Calculated properties

At the r2SCAN+rVV10 level, LiBaLaCl6 [P3] shows a minimum optical phonon frequency at q = 0 of 76 cm-1, a frequency of the highest optical mode at the Γ point (LO–TO splitting included) of 272 cm-1 and a mean polar phonon frequency of 113 cm-1.

At the r2SCAN level, NaAlSiO4 [Pna21] shows a high-frequency dielectric constant of 2.33.